* ZrSn₄S₄Se₆ (space group P3m1, trigonal), neutral S vacancy (site 3 of 4), 45-atom simulation cell, with respect to the elemental phases: HSE06+D3(BJ) (remark: doubtful: it includes the strain energy of another functional's geometry) energy of formation 1.79 eV
* Hf3Zr2S2Se8, P substituting for Se (site 4 of 8) in a sheet, 12.5% P: HSE06 calculated largest spacing between adjacent energy levels near the Fermi level 0.685 eV, calculated ε(lowest unoccupied) − ε(highest occupied) 0.000 eV